Calculated properties

Calculations on Ti on Hf's site in HfO2 (space group Pca21) (charge -2, spin 1, about C1 symmetry, nucleus: O with 3 Hf at 2.03 to 2.14 Å, 3.55 Å from the atom with the most spin) with r2SCAN on HSE06 geometries (remark: the electron may be partly the host's own) yield a quadrupole coupling eQVzz/h of ¹⁷O of 1.44 MHz and a net spin on the atom (in its Voronoi cell) of 0.014 electrons.
With LAK ΔSCF on r2SCAN geometries, we obtain for an In atom (neighbours O at 2.14, 2.14, 2.14, 2.26, 2.33 and 2.45 Å; nearest metal Zn at 3.06 Å; 2.08 Å from the defect) at an O vacancy (charge +2; the missing O was bonded to 2 In and 2 Zn; nearest metals In at 2.1 Å, Zn at 2.4 Å, In at 2.5 Å, Zn at 2.7 Å and Zn at 2.9 Å) in amorphous 5:1:3 indium-gallium-zinc oxide (remark: not checked against measurements; a learned potential made the glass; includes a lasting rearrangement of the glass; without the cell's charged background, about 0.2 eV higher per unit of positive charge) a core-level In 3d binding-energy shift (relative to its element's mean in the defect-free film) of 0.30 eV.
Calculations on the etch step (*N)(*O)2Si(OH) + H2O(g) + H2O(g) → (*O)2Si(OH)2 + *NH + H2O(g) (H2O breaking the Si-N back bond, with a second H2O as the proton's relay) on amorphous Si2N2O with 1.7 NH2, 3.4 OH and 3.4 NH per nm² (at the Si that starts bonded to O at 1.62, O at 1.63, O at 1.63 and N at 1.71 Å, whose 1.71 Å bond breaks, 1.18 nm² cell) with r2SCAN+rVV10 (remark: its edge-sharing tetrahedra may be unusually reactive; one patch of a glass that a learned potential made; one site of one small amorphous model; the surface is metastable, as it has a lower form) yield a length of the new Si-O bond in the product of 1.65 Å and a length of the new N-H bond in the product of 1.01 Å.
With rev-vdW-DF2, we obtain for scission of surface-bound CHC into surface-bound CH and a carbon adatom on Rh(100) (remark: this method missed its lab check) an activation barrier from the adsorbed reactant of 1.13 eV.
With HSE06-D3(BJ)//r2SCAN+rVV10 with a CCSD(T) cluster correction, we obtain for the reaction C3H7* → H* + C3H6(g) (β-hydride elimination; the group's β H atom goes to the Si atom that bore the alkyl) at the two atoms of one dimer (Si-C3H7 and Si-H) on silicon (001)-2x1 passivated with hydrogen except at the sites involved (2.36 nm² cell) (remark: not checked against measurements) a reaction energy (to the separated products) of 1.53 eV, a reaction energy (to the adsorbed products, before desorption) of 1.31 eV and a desorption energy of the gaseous product of 0.22 eV.
With r2SCAN+rVV10, we obtain for a free-standing (001) film of 6 cation layers cut from polar orthorhombic (Pca21) ZrO2 (polar axis c, 1×2 cell, with 2 × (OH⁻ added on the positive face and H⁺ added on the negative face), doped with 1 N for O and 1 F for O per 53 Å² cell, dopants in the outermost cation layer at the polarization's negative face) (remark: this method missed its lab check) a segregation energy from the film's middle (negative if favorable) of -1.534 eV per N.
Calculations on the Cr_Ga defect in GaInO4Zn (space group R3m, No. 160) (ordered model, charge +1, 2 unpaired electrons, no free-carrier scattering, 1e20 defects/cm³) with HSE06 (partly with r2SCAN force constants) + T-matrix and Boltzmann transport (remark: the same calculation in r2SCAN missed its lab check on dopants that give free carriers; leaves out scattering by the defect's spin or reorientation; the real, disordered material conducts heat much less well) yield a mean phonon-defect scattering rate from the mass change alone (1.5 THz) of 0.032 ns⁻¹.
With transition-state theory on HSE06-D3(BJ)//r2SCAN+rVV10, we obtain for the reaction CH3* + H* → CH4(g) (recombinative desorption) at two neighbouring top atoms (In-CH3 and In-H) on H-terminated InN(0001) apart from the reaction site (H on three top atoms in four, 1.30 nm² cell) (remark: r2SCAN+rVV10 missed its lab check on barriers) a log10 of the rate constant of crossing the barrier in s⁻¹ (400 °C) of -1.7, a log10 of the rate constant of crossing the barrier in s⁻¹ (550 °C) of 0.9 and a log10 of the rate constant of crossing the barrier in s⁻¹ (700 °C) of 2.7.
With harmonic transition-state theory on optB88-vdW//rev-vdW-DF2, we obtain for SiH3Cl(ads) → SiH2Cl(ads) + H(ads) on iPr-dad-precovered (0.6 nm⁻²) Co/Si-terminated CoSi(100) (1.56 nm² cell, iPr-dad: 1,4-diisopropyl-1,4-diazabutadiene) (remark: the same calculation in rev-vdW-DF2 missed its lab check on clean surfaces' barriers; it may split as it lands) a log10 of the forward rate constant in s⁻¹ (200 °C) of 10.0, a log10 of the forward rate constant in s⁻¹ (300 °C) of 10.7 and a log10 of the forward rate constant in s⁻¹ (400 °C) of 11.1.
With HSE06, we obtain for Si on In's site next to interstitial H in zinc-blende InP (space group F-43m) (charge +1, spin 1/2, about C3v symmetry) (remark: this charge is never the stable one) a net spin on all the H atoms of 0.15 electrons, a net spin on all the In atoms of 0.10 electrons, a net spin on all the P atoms of 0.51 electrons and a net spin on all the Si atoms of 0.25 electrons.
With r2SCAN on r2SCAN+rVV10 geometries, we obtain for a C atom (bonded to H and C, and to Si and Ti of the surface; one of 2 alike) of intact adsorbed C2H2 on clean C54 TiSi2(001) surface (coverage 0.64 per nm²) (remark: the thin slab distorts; the surface is metastable, as it has a lower form) a Bader charge of C (ground state) of -0.91 e, a Bader charge of C (with the core hole, counting its charge) of -1.57 e and an adsorbate's gain of Bader electrons with the core hole (which overstates the charge transfer) of 0.79.
Calculations on a Ge dangling bond back-bonded to three Ge atoms near the GeO2/Ge(001) interface (model 2) (0.2 Å into the Ge from interface 2, total charge 0, reaction: Ge• + H2 → Ge-H + H) with RPBE (remark: one path at one site in one model; not checked against measurements) yield a reaction energy from separated reactants to separated products of 1.93 eV.
Calculations on the Sr_Al defect in AlGa3P4 (space group P-43m, No. 215) (an ordered alloy) with r2SCAN with HSE06 band edges (remark: this method missed its lab check on levels) yield a zero phonon line (electron capture at charge 0) of 1.54 eV, a relaxation energy (electron capture at charge 0) of 0.29 eV, a mean phonon energy (electron capture at charge 0) of 17 meV, a lower bound on the Huang Rhys factor (electron capture at charge 0) of 17.1, a classical barrier to nonradiative capture (electron capture at charge 0) of 1.33 eV and an emission width at 300 K (electron capture at charge 0) of 0.29 eV.
Calculations on one impact of a neutral 35 eV Ar atom on rearranged form of amorphous SiO2 with F (incident along the normal, aimed at a point 0.1 Å from the highest atom, which is F, on a line that passes 0.10 Å from F 0.8 Å above the top and 1.02 Å from Si 0.4 Å below the top, slab at 0 K, depths below the host's highest atom, negative above it) with r2SCAN molecular dynamics (remark: the total energy wasn't well conserved; one trajectory, not a mean; a learned potential made the glass) yield a gain in potential energy (at 55.7 fs) of 11.84 eV, a gain in potential energy (at 81.7 fs) of 12.33 eV, a gain in potential energy (at 230.4 fs) of 13.83 eV, a gain in potential energy (at 402.4 fs) of 11.35 eV, a gain in potential energy (at 588.4 fs) of 8.35 eV and a gain in potential energy (at 831.4 fs) of 6.67 eV.
Calculations on the Se_O defect in zircon (O4SiZr) with HSE06 (remark: an unsure finite-size correction; the host's gap may be too narrow) yield a transition level above valence band (+6/+4) of 1.18 eV and a transition level below conduction band (+6/+4) of 5.28 eV.
With CCSD(T)//ωB97X-D3(BJ), we obtain for the gas-phase ion-pair process e⁻ + Ta(NH2)5 → Ta(NH2)4⁺ + NH2⁻ + e⁻ (remark: not checked against measurements) a thermochemical threshold energy at 0 K of 7.94 eV.
With r²SCAN, we obtain for H at an interstitial site in a-SnO2 (charge -1, as a hydroxyl whose O is bonded to Sn at 2.05 Å, Sn at 2.25 Å, with the next O 1.57 Å from H) (remark: a learned potential made the glass; this method's wavenumbers just missed their lab check) a harmonic O-H stretch wavenumber of 2815 cm-1, a O-H bond length of 1.010 Å and a Bader charge of H of 0.64 e.
Calculations on gaseous Fe(CO)3(thf) (name: tricarbonyl(tetrahydrofuran)iron) with ωB97M-V//ωB97X-D3(BJ) yield a Fe 3d share of the orbital emptied by vertical ionization of 57 %, a C 2p share of the orbital emptied by vertical ionization of 21 %, a O 2p share of the orbital emptied by vertical ionization of 17 % and a root-mean-square radius of the orbital emptied by vertical ionization of 1.6 Å.
Calculations on Al3Ta (space group I4/mmm, No. 139) (D022 structure, under a constant hydrostatic pressure of 4 GPa, in tension along [100], other stresses relaxed, stress and strain counted from the hydrostatic state) with r²SCAN yield a transverse strain (along [010], at 1% tensile strain) of -0.4 %, a transverse strain (along [010], at 2.5% tensile strain) of -0.9 %, a transverse strain (along [010], at 5% tensile strain) of -1.7 %, a transverse strain (along [010], at 7.5% tensile strain) of -2.5 %, a transverse strain (along [010], at 10% tensile strain) of -3.5 % and a transverse strain (along [010], at 12.5% tensile strain) of -4.6 %.
Calculations on the reaction iPr-amd* → CH3CH(CH3)NC(CH3)N* + CH3CHCH3* on Al/Cu-terminated θ-CuAl2(101) (iPr-amd: N,N'-diisopropylacetamidinate) with rev-vdW-DF2 (remark: this method missed its lab check) yield an activation barrier from the adsorbed reactant of 1.65 eV.
Calculations on an O atom (bonded to 2 In, 1 Ga and 1 Zn at 1.87 to 2.39 Å) in amorphous 2:1:3 indium-gallium-zinc oxide (defect-free, quenched sample 3) with r2SCAN with semicore states (remark: such values missed their lab check; a learned potential made the glass) yield a quadrupole coupling C_Q of ¹⁷O of 2.83 MHz.
Calculations on an ordered monolayer of the amine C4H11N (R-NH2 → RNH2*, R = butyl) on bare (1-102) surface of α-Al2O3 (4.11 molecules per nm², 1 per cell) with optB88-vdW on rev-vdW-DF2 geometries (remark: not checked against measurements) yield a reaction energy per molecule (from the uncoated surface and the gas, negative if favourable) of -2.17 eV.
Calculations on an In atom (bonded to 5 O; 2.75 Å from the defect) at an O vacancy (charge +2; the missing O was bonded to 1 In and 3 Zn; nearest metals Zn at 2.5 Å, In at 2.8 Å, Zn at 2.9 Å, Zn at 3.0 Å and Zn at 3.1 Å) in amorphous In-Zn oxide (In:Zn = 1:2) with LAK on r2SCAN geometries (remark: such values missed their lab check, which had only other elements; a learned potential made the glass; the sign means little, as η is near 1) yield a quadrupole coupling C_Q of ¹¹⁵In of 188 MHz.
Calculations on the homogeneous gas reaction in which TaH(CH3)3Cl and AlH3 swap ligands to yield TaH2(CH3)3 and AlH2Cl with PBE0-D3(BJ)//ωB97X-D3(BJ) (remark: not checked against measurements) yield a reaction enthalpy at 298 K of 15.9 kJ/mol.